First-principles data

compound, symmetry, functional, result
trigonal Fr2Zr(PO4)2, P-3m1, r²SCAN, basal-plane hole effective mass 4.6 m₀; hole eff. mass (c direction) 22 m₀
Co2PaO4, Imma, r2SCAN+U, "m*h,b 3.1 m₀; hole effective mass along a 5.7 m₀; hole eff. mass (c direction) 7.7 m₀"